Computed values

Q: What does PBEsol give for the band of the umbrella of CH3 bonded to O (one mode per cell) at the reacting site after the step O-HfCl3* + MeOH → O-HfCl2(OMe)* + HCl (earlier: HfCl4 binds at O-H and loses Cl as HCl) on (101)-oriented alpha-cristobalite SiO2 with 4.9 Q3 Si-OH surface sites per nm² (cell covering 1.6 square nanometres) (remark: not checked against measurements; the product may have lower forms; rough, from few k-points)?
A: The IR band intensity per simulation cell (sum over both field directions parallel to the surface) is 0.9 km/mol.

Task: estimate the PBEsol result for the band of the antisymmetric Si-C stretch of C bonded to four Si (mixed with the rock of SiH3 bonded to C; the higher in wavenumber of 2 such; 2 modes per cell) at the reacting site after the step Si2H6(g) → SiH3* + SiH3* (at the two atoms of one dimer (bare Si and bare C)) on Si(001)-(2×1):H surface (termination intact outside the sites involved) (cell covering 2.4 square nanometres) (remark: not checked against measurements; the product may have lower forms; rough, from few k-points).
Answer: IR band intensity per simulation cell (sum over both field directions parallel to the surface) 840 km/mol

Task: estimate the PBEsol result for the band of the Al-F stretch of F bonded to Al (one mode per cell) at the reacting site after the step MoF6 → MoF5* + F* on bare α-Al2O3(0001) (1.4 nm² cell) (remark: not checked against measurements; the product may have lower forms).
Answer: integrated IR absorption intensity per cell, polarised along the surface normal 83 km/mol

Task: estimate the PBEsol result for the band of the Si-N stretch of NH2 bonded to Si (mixed with the motion of the slab's own bonds; 7 modes per cell) at the reacting site before the step N-H* + MoF6 → N-MoF5* + HF on (0001)-oriented β-Si3N4 with 6.0 NH2 and 6.0 NH surface species per nm² (cell covering 1.5 square nanometres) (remark: not checked against measurements; other bonds also changed, which the equation doesn't show).
Answer: integrated IR absorption intensity per cell, polarised along the surface normal 74 km/mol